Formula, System, Theory, Remark, "E_B(Mo 3d5/2) (E_F = 0, calibrated to one experimental line) [eV]", Binding energy offset of the molybdenum 3d5/2 photoemission peak from the substrate's own peak [eV]
O(2×1)/Mo(110) with threefold-hollow adsorption at θ_O = 0.5, "surface Mo atom (bonded to O and 10 Mo, and to Cl of the adsorbate; 1.1 Å below the adsorbate-free surface's top heavy atom; one of 2 alike) beside reacted SiCl4 (split into Cl3Si (on O) and Cl (on Mo)), at a coverage of 0.89/nm²", PBEsol ΔSCF on r2SCAN+rVV10 geometries, "its lab check passed, but had no case like this; other products may be lower", 228.06, 0.17